{"compound": "a regular As-As bond near the interface of Al2O3 on As-terminated In0.5Ga0.5As(001)", "system": "1.2 Å into the In0.5Ga0.5As from interface 1, the upper As-terminated (001) face of In0.5Ga0.5As against Al2O3, at a site bonded to 1 As + 1 Ga + 1 In", "method": "HISS", "remark": "one site in one model; the same calculation in HSE06 missed its lab check", "effective correlation energy U (charge +1) [eV]": 0.25}
{"compound": "substitutional N on the O site in amorphous In-Ga-O (In:Ga = 1:1)", "system": "at an O site originally bonded to Ga at 1.82 Å, In at 2.03 Å, Ga at 2.11 Å", "method": "HSE", "remark": "a learned potential made the glass; not checked against measurements, and a related check on crystals missed; a single hole may be bound too weakly; one site in one model; includes a lasting rearrangement of the glass", "effective correlation energy U [eV]": -0.49}
{"compound": "interstitial O in amorphous In-Zn oxide (In:Zn = 2:1)", "system": "at a site where it rests at charge 0 as a peroxide ion, with O bonded to In at 2.22 Å, In at 2.25 Å, and O bonded to In at 2.22 Å, In at 2.31 Å, Zn at 2.40 Å", "method": "DD-PBE0", "remark": "a learned potential made the glass; not checked against measurements, and a related check on crystals missed; a single hole may be bound too weakly; one site in one model", "effective correlation energy U [eV]": -0.82}
{"compound": "an O vacancy near the interface of amorphous Al2O3 on amorphous SiO2", "system": "3.1 Å into the amorphous SiO2 from interface 1, at a site bonded to 2 Si", "method": "HISS", "remark": "one site in one model; includes a wider rearrangement of the stack; the same calculation in HSE06 missed its lab check", "effective correlation energy U (charge +1) [eV]": -1.25}
{"compound": "interstitial molecular O2 in amorphous In-Ga-Zn-O with In:Ga:Zn of 4:2:3", "system": "site next to a void, relaxing at q = 0 to triplet O2 with one O–In bond of 2.58 Å and no metal bond on the other O", "method": "HSE", "remark": "a learned potential made the glass; not checked against measurements, and a related check on crystals missed; one site in one model", "effective correlation energy U [eV]": 0.21}
{"compound": "interstitial molecular O2 in amorphous In-Ga-Zn-O with In:Ga:Zn of 1:4:1", "system": "void-adjacent site, q = 0 geometry: triplet O2, d(O–Zn) = 2.44 Å, no metal bond on the second O", "method": "HSE06 (relaxed in HSE06)", "remark": "a learned potential made the glass; not checked against measurements, and a related check on crystals missed; one site in one model", "effective correlation energy U [eV]": -0.58}
{"compound": "single oxygen vacancy near the interface between (100)-oriented orthorhombic Hf0.5Zr0.5O2 and the amorphous Al2O3 beneath it", "system": "at a depth of 0.0 Å in amorphous Al2O3 from interface 1, with 2 Al, 1 Hf and 1 Zr nearest neighbors", "method": "HSE", "remark": "one site in one model; this method missed its lab check", "effective correlation energy U (charge 0) [eV]": 0.80, "effective correlation energy U (charge -1) [eV]": 0.44}
{"compound": "self-trapped holes (a peroxide at charge +2) in amorphous Ga-Zn oxide (Ga:Zn = 1:2)", "system": "on atoms within a few Å of an O site at the top of the valence band, originally bonded to Zn at 1.81 Å, Zn at 1.89 Å, Zn at 1.89 Å", "method": "HSE", "remark": "a learned potential made the glass; not checked against measurements, and a related check on crystals missed; a single hole may be bound too weakly; one site in one model; includes a lasting rearrangement of the glass; a lower form of another sort isn't counted", "effective correlation energy U [eV]": -0.99}
{"compound": "N vacancy close to the Si(111)/Si3N4 interface", "system": "3.6 Å from interface 2 in a-Si3N4, coordinated by 3 Si", "method": "r²SCAN", "remark": "one site in one model; includes a wider rearrangement of the stack; the carrier is trapped on other atoms nearby; its rebonding leaves an atom further out short of a bond; not converged with the cell's size; the same calculation in HSE06 missed its lab check", "effective correlation energy U (charge +2) [eV]": -0.46, "effective correlation energy U (charge +1) [eV]": 1.79, "effective correlation energy U (charge 0) [eV]": -0.38}
{"compound": "self-trapped-hole peroxide center with net charge +2 in amorphous In-Ga mixed oxide ([In]:[Ga] = 2:1)", "system": "within a few Å of an O site at EV, initial d(O–In) = 2.06, 2.10, 2.28 Å", "method": "r²SCAN", "remark": "a learned potential made the glass; not checked against measurements, and a related check on crystals missed; a single hole may be bound too weakly; one site in one model", "effective correlation energy U [eV]": -0.18}
{"compound": "an O vacancy near the interface of HfO2 on Si(001)", "system": "2.6 Å into the amorphous HfO2 from interface 2, the lower (001) face of Si against HfO2, at a site bonded to 3 Hf", "method": "HSE", "remark": "one site in one model; a lower structure may be missing; this method missed its lab check", "effective correlation energy U (charge +1) [eV]": 0.27}
{"compound": "substitutional N on the O site in amorphous In-Zn-O (In:Zn = 1:5)", "system": "O site originally coordinated by four Zn atoms at 1.94, 1.96, 1.96 and 2.03 Å", "method": "DD-PBE0", "remark": "a learned potential made the glass; not checked against measurements, and a related check on crystals missed; a single hole may be bound too weakly; one site in one model", "effective correlation energy U [eV]": -0.06}